DFT results

With r2SCAN, we obtain for LiCo5S8 [F-43m] (no spin) a volume of 15 Å³ per atom. With OFR2, we obtain for trigonal PtAg₂ [P-3m1] a density of 14.24 g/cm³ and a states at Fermi level of 0.36 per eV per atom. With the RPA on a reaction (on r2SCAN's orbitals), we obtain for orthorhombic SrGa₂Se₄ [Cccm] an energy to give off solid Se by the RPA of 1.16 eV per Se atom. Calculations on trigonal BaSb₂O₆ [P-31m] with r2SCAN yield a net magnetic moment of 0.0 μB per atom. With r2SCAN, we obtain for orthorhombic YScO₃ [Ibca] a density of 4.51 g/cm³, an energy above competing phases of 38 meV/atom and a cohesive energy of 7.16 eV/atom. As measured, YScO3 (perovskite, Pnma) has a density of 4.931 g/cm³ (from unit-cell volume). With r2SCAN, we obtain for a (411)-oriented surface of tetragonal Nb₈Mn [I4/mmm] a work function of 4.2 eV. Calculations on monoclinic BaMg₂Al₂N₄ [Cm] with HSE06 yield a computed least direct gap of 3.57 eV. With HSE06, we obtain for tetragonal CuMnTeO₆ [P4₂nm] a computed least direct gap of 1.46 eV. With r2SCAN, we obtain for FeTi4S8 [C2/m] a density of 3.57 g/cm³, an energy above competing phases of -4 meV/atom, a cohesive energy of 5.04 eV/atom and a states at Fermi level of 0.44 per eV per atom. Calculations on cubic LiCu₂ [Fd-3m] with r2SCAN yield a bulk modulus of 85 GPa. With r2SCAN, we obtain for monoclinic SrLaZnRuO₆ [P2₁] a shear modulus of 62 GPa and a Young's modulus of 165 GPa. With r2SCAN, we obtain for orthorhombic Mn₄FeCo₃ [Immm] a bulk modulus of 150 GPa. With r2SCAN, we obtain for a (102)-oriented surface of tetragonal CuZn₂AlS₄ [I-42m] a surface energy of 0.6 J/m². Calculations on tetragonal Ag₂ZnSiTe₄ [I-4] with r2SCAN+rVV10, harmonic yield a lowest optical phonon at Γ (negative if imaginary) by r2SCAN of 25 cm⁻¹, a highest phonon at Γ without the LO shift by r2SCAN of 339 cm⁻¹, a lowest phonon among the waves that double the cell (negative if imaginary) by r2SCAN of 26 cm⁻¹, a most imaginary phonon (negative, or 0 if there is none) by r2SCAN of 0 cm⁻¹, a top of the phonon spectrum by r2SCAN of 355 cm⁻¹ and a mean phonon frequency by r2SCAN of 132 cm⁻¹. With r2SCAN+DMFT at 600 K with a fixed double counting, paramagnetic, we obtain for Mn2GaC MAX phase [P63/mmc] a paramagnet's gap by DMFT of 0.0 eV, a largest instantaneous local moment along one axis by DMFT of 2.39 μB and a paramagnet's largest lasting local moment along one axis by DMFT of 1.51 μB. With derived from r2SCAN and from the RPA on formation and cohesion (on r2SCAN's orbitals), we obtain for rhombohedral Sc₂GeS [R-3m] an excess of the RPA's formation energy over the functional's of 0.079 eV per atom.